Within HSE, phosphorus in an interstitial position (P_i) in romarchite (tin monoxide) is found to have a nearest-neighbour P–Sn distance, charge state -1 of 2.31 angstrom.